First-principles data

Formula	Symmetry	Case	Method	Remark	Result
Mn4FeNi5	C2/m	(100) surface, 11.5 Å thick film	hybrid DFT (HSE06)	-	net magnetization 2.4 μB per atom
AgH3NBr	P21/m	carbon substitutional on nitrogen, sublattice concentration 1/12	HSEsol	doubtful	calculated maximum bandgap in the neighbourhood of the Fermi energy 1.780 eV
trilithium vanadate	P2/c	-	hybrid DFT (HSE06)	-	heat of formation -2.4 eV atom⁻¹
CuAg3Hg2Si2S8	P1	-	DFT (r2SCAN)	-	reciprocal of the direction-averaged inverse hole effective mass 0.691 m0; formation energy referenced to the Pmn21 phases of Cu2HgSiS4 and Ag2HgSiS4 6.543 meV atom⁻¹
Sr4PbS5	I4/mmm	(100) surface, 4.2 Å film	DFT-PBEsol	-	conduction band minimum below the vacuum level 2.3 eV
YScAu2Ge2	P3m1	(11-20) surface, 4.4 Å thick film	hybrid DFT (HSE06)	-	valence band maximum below the vacuum level 4.3 eV
Bi3As5Te6	Pm	-	DFT (LDA)	-	volume 28 Å³ per atom
Ga9TeSe5S3	P31m	dopant pair: middle	HSE06+D3	doubtful: the reference from which the result counts may be unsound	pair association energy (negative favors association) -0.039 eV
Cu2CdSnTe4	I-42m	sulfur substitutional on tellurium, 25% S doping	WC	-	calculated maximum bandgap in the neighbourhood of the Fermi energy 0.243 eV; calculated E_LUMO − E_HOMO 0.000 eV
CdHg3Se3Te	R3m	neutral tellurium antisite on the cadmium site, 32-atom supercell, referenced to the pure elements	DFT (LDA)	doubtful: it includes the strain energy of another functional's geometry	energy of formation 2.2 eV
Pd5AgSn3	P63/mcm	(11-20) surface, 7.9 Å thick film	DFT (r2SCAN)	-	E_vac − E_F 4.5 eV
MgMoN2	P63/mmc	gadolinium substitutional on molybdenum, sublattice concentration 1/8	DFT-PBEsol	-	calculated E_LUMO − E_HOMO 0.000 eV
Ba6Mg2In	Fmmm	(100) surface, 6.1 Å film	SG4	doubtful: it includes the strain energy of another functional's geometry	γ_surf 0.4 J/m^2
Fe3Al2Si3	P-1	gallium substitutional on aluminum (15-fold site), sublattice concentration 1/8	r²SCAN+rVV10	-	ΔE_sub 0.5 eV
MgPd2Al2	P-1	-	DFT (r2SCAN)	-	unit cell dimension a 3.091 Å; cell parameter along the b axis 4.226 Å; c-axis lattice parameter 6.682 Å; mass per unit volume 6.011 g/cm³; average nearest-neighbor distance 2.611 Å; average distance from Pd to its 11 nearest neighbors 2.809 Å
Li3Ag6Au2	C2/m	-	PET-OMAD-S (machine-learned potential)	-	K_0 85 GPa
Nb5Pd2	I4/mmm	neutral C interstitial, 35-atom cell, Nb-rich	r²SCAN+SOC	doubtful: it includes the strain energy of another functional's geometry	energy of formation -0.7 eV
Au5Ag	Amm2	neutral H interstitial, 36-atom cell	DFT (LDA)	-	near-Fermi-level density of states (DOS, window half-width ≈ 0.4 eV) 0.284 states/eV per atom
barium acetylide	C2/c	(010) surface, 9.4 Å thick film	DFT-PBEsol	-	γ_surf 0.7 J/m^2
Sr3Pt	P312	yttrium substitutional on strontium, sublattice concentration 1/18	r²SCAN+SOC	doubtful: it includes the strain energy of another functional's geometry	ΔE_sub 0.2 eV
In3As2Sb	Pmm2	selenium substitutional on arsenic (site 2 of 3), 25% Se doping	hybrid DFT (HSE06)	-	calculated E_LUMO − E_HOMO 0.000 eV
C15 TiCo2	Fd-3m	Re substituting for Ti, 12.5% Re	DFT-PBEsol	-	near-Fermi-level density of states (DOS, window half-width ≈ 0.4 eV) 1.433 states/eV per atom; degree of spin polarisation around E_F -14.63 %; largest atomic spin magnetic moment 0.518 μ_B
L12 TiRh3	-	-	DFT (LDA)	-	near-Fermi-level density of states (DOS, window half-width ≈ 0.4 eV) 0.902 states/eV per atom
InAlPSb	P3m1	neutral aluminum antisite on the antimony site, simulation box of 36 atoms	MS-B86bl	-	near-Fermi-level density of states (DOS, window half-width ≈ 0.4 eV) 0.120 states/eV per atom